Computed values

polar orthorhombic (Pca21) Hf0.5Zr0.5O2 with Ti on 12.5% of the cation sites (clamped to the polar phase's (111) plane at +2% biaxial strain, in its own lowest orientation, one quasi-random Hf14Zr14Ti4O64 cell) was studied in r2SCAN+rVV10, where its effective coordination number of Ti equals 5.5, its mean bond length of Ti equals 1.980 Å, its effective coordination number of Hf equals 6.5, its mean bond length of Hf equals 2.127 Å, its effective coordination number of Zr equals 6.4 and its mean bond length of Zr equals 2.139 Å.

Within r2SCAN+rVV10, antipolar orthorhombic (Pbca) Hf0.25Zr0.75O2 with Ti on 3.12% of the cation sites (stress-free, one quasi-random Zr24Hf7TiO64 cell) is found to have an effective coordination number of Ti of 6.4, a mean bond length of Ti of 2.043 Å, an effective coordination number of Zr of 6.8, a mean bond length of Zr of 2.147 Å, an effective coordination number of Hf of 6.9 and a mean bond length of Hf of 2.136 Å.

anatase TiO2 with 2 Er for Ti and 1 O vacancy in 8 formula units (lowest arrangement found, stress-free, space group P1) was studied in GGA-PBEsol (remark: not checked against measurements; the anatase cell is probably only metastable), where its effective coordination number of Ti equals 4.9, its largest displacement of Ti from its ideal site equals 1.10 Å and its largest displacement of O from its ideal site equals 1.19 Å.

Within r2SCAN+rVV10, polar o-ZrO₂ with 12.5% of the cations replaced by Ti (εxx = εyy = -2% referred to the polar phase's (111) plane, this phase's own lowest-energy orientation, one SQS realization, Zr₂₈Ti₄O₆₄) is found to have an effective coordination number of Ti of 6.2, a mean bond length of Ti of 2.016 Å, an effective coordination number of Zr of 6.7, a mean bond length of Zr of 2.128 Å, an effective coordination number of O of 3.3 and a mean bond length of O of 2.109 Å.